Simulation summary

crystal, space group, system, functional, remark, result
the reaction MoI4* → MoI3* + I* on Si-terminated Mo3Si(110) precovered with 8.9 Si per nm², -, 1.35 nm² cell, harmonic transition-state theory on RPBE//rev-vdW-DF2, "may be too fast, as any rise to the separated fragments isn't counted", lg(k_fwd/s⁻¹) at 200 °C 11.3; lg(k_fwd/s⁻¹) at 300 °C 11.5; lg(k_fwd/s⁻¹) at 400 °C 11.6; log10 of the reaction probability per incident gas molecule at 300 °C -0.8
a-In–Ga–Zn–O with cation ratio In:Ga:Zn = 1:1:2, -, "In atom (bonded to 6 O; 2.71 Å from the defect) at interstitial H (charge -1; as a hydroxyl; nearest metals Zn at 2.4 Å, In at 2.6 Å, In at 2.7 Å, Ga at 2.9 Å and Zn at 2.9 Å)", LAK on r2SCAN geometries, "such values missed their lab check, which had only other elements; a learned potential made the glass; it may ionize in a larger cell; metals trap two of the electrons, and in HSE06 such forms are almost never as stable as charge +1; includes a lasting rearrangement of the glass; the sign means little, as η is near 1", ¹¹⁵In quadrupole coupling C_Q (eQV_zz/h) -331 MHz
O vacancy with added NH near the interface of monoclinic HfO2(001) on amorphous SiO2, -, "within non-crystalline SiO2, 2.0 Å from interface no. 1", DFT-HSE06, one site in one model, total spin magnetic moment (q = 0) 0.00 Bohr magnetons
ZB GaN containing 25% zinc and 25% germanium (cation basis), -, "cell and ions relaxed to zero stress, single Ga24Zn12Ge12N48 SQS cell", DFT (LDA), not checked against measurements, energy relative to the wurtzite-type (B4) structure -2.3 meV per formula unit
diamond (C), -, "complex of a C interstitial and Sn at a substitutional site, charge +1, Cs symmetry, local vibrational mode: the 4th highest of 4 found about its light atoms, mostly of atoms other than the defect's C", DFT-r2SCAN, "the defect has a further local mode, which wasn't calculated", harm. freq. 1399 cm^-1; ω_harm (¹²C → ¹³C at the defect's C) 1398 cm^-1
zinc-blende InP, F-43m, "Cr on In's site, net spin 2 μB at charge +1 and 3 μB at charge 0", HISS, may be a broken-symmetry spin state; such values missed their lab check, "PL FWHM (0 K, electron capture, initial charge +1) 0.15 eV"
amorphous In-Zn oxide (In:Zn = 5:1), -, "O atom (bonded to 4 In; 2.97 Å from the defect) at interstitial H (charge -1; as a hydroxyl; nearest metals Zn at 2.3 Å, Zn at 2.6 Å, In at 2.7 Å, In at 2.7 Å and In at 3.0 Å)", DFT-r2SCAN, "not checked against measurements; a learned potential made the glass; it may ionize in a larger cell; metals trap two of the electrons, and in HSE06 such forms are almost never as stable as charge +1; includes a lasting rearrangement of the glass; without the cell's charged background, about 0.2 eV higher per unit of positive charge; with the core hole its sign may differ", "O 1s binding energy shift in the initial-state approximation, relative to the O mean in the pristine film 0.61 eV; initial-state O 1s core-level binding energy shift relative to the same atom in the defect-free structure -0.05 eV"
aqueous-phase oxidation by peroxyacetic acid of the Si-Si bond in silicon modeled as a SiF3-SiH2SiH3 cluster, -, "3 more waters included explicitly, 1 mol dm⁻³ etchant, oxidation proceeds stepwise", ωB97M-V/SMD//B3LYP-D4, this method missed its lab check, "gas-phase electronic contribution to the activation free energy at 25 °C 83.4 kJ mol⁻¹; continuum solvation contribution to the Gibbs energy of activation at 25 °C -91.5 kJ mol⁻¹; vibrational zero-point term in the activation Gibbs energy at T = 25 °C 0.9 kJ mol⁻¹; finite-temperature enthalpy correction to the Gibbs free energy barrier (without ZPVE) at 25 °C -1.0 kJ mol⁻¹; entropic component of the activation free energy (−TΔS, 25 °C) 55.4 kJ mol⁻¹"
monoclinic HfO2, P2_1/c, "complex of a vacancy on the O sublattice and a W atom occupying a Hf lattice site, charge -1, spin 3/2, on the O site with 3 Hf at a mean 2.08 Å, about C1 symmetry, nucleus: O with 1 W at 2.02 Å and 2 Hf at 2.02 to 2.09 Å, 2.02 Å from the atom with the most spin", DFT-HSE06, -, l = 1 component of the spin population in the atom's PAW sphere 0.025 electrons
P-4m2 phase of InAlP2 in which magnesium substitutes for 12.5% of the aluminum atoms (1.4×10²¹ dopants per cm³), -, "neutral dopants arranged periodically in an ordered alloy, fixed undoped r2SCAN cell, without spin-orbit interaction", TASK on r2SCAN geometries, the same calculation in HSE06 missed its lab check, optical mass for E ∥ c in the rigid-band model of the undoped crystal at matched hole density 0.706 m_e; optical effective mass perpendicular to the c axis of the undoped host in the rigid-band approximation at the same hole concentration 0.662 m_e
V_N near the interfaces of SiO2 on polar-terminated GaN, -, "5.9 Å inside GaN from its N-polar (000-1) interface with SiO2 (interface 2), bonded to 4 Ga", DFT-HSE06, one site in one model; not converged with the cell's size; this method missed its lab check, (+3/+1) charge transition level above the VBM of GaN 0.50 eV; conduction band minimum of GaN minus the (+3/+1) charge transition level 2.71 eV; thermodynamic transition level ε(+3/+1) relative to the valence band maximum of amorphous SiO2 1.58 eV; CTL (+3/+1) depth below the a-SiO2 CBM 5.89 eV
BN, -, "N primary knock-on atom (PKA), h-BN structure, bonded to 3 B, 192-atom cell, 0 K, r2SCAN+rVV10 lattice parameters, PKA direction [-0.1 -0.52 0.62 1] in four-index notation, 77° off-bond, 1.2 Å impact parameter on the B atom 3.0 Å ahead, individual trajectory, recoil energy 24.8 eV", r2SCAN molecular dynamics, -, PKA displacement at t = 25.64 fs 2.74 Å; PKA displacement at t = 38.74 fs 2.82 Å; PKA displacement at t = 58.81 fs 3.04 Å; PKA displacement at t = 88.11 fs 2.80 Å; PKA displacement at t = 130.6 fs 2.71 Å